DFT results

formula, symmetry, case, theory, computed max. energy gap near EF [eV], computed electronic gap between occupied and empty levels [eV]
MnCl2, C2/m, "Se_Cl defect, 1 in 24", LDA, 0.705, 0.000
In2AlP2As, P3m1, "Zn_Al defect, under +1.5% of biaxial strain in the (0001) plane (on the ordered crystal's own axes), 1 in 4", PBE, 0.550, 0.000
Li2HfWO6, R3, "Ni_Li defect (3-fold site), 1 in 8", PW91, 1.244, 0.000
HfZr3O8, I-42m, -, LAK, 4.866, 4.866